Compound  Symmetry  System  Functional  Ionization energy [eV]
ordered Cd0.5Hg0.5S  #122  (110) facet, 8.3 Å thick film  HISS  6.67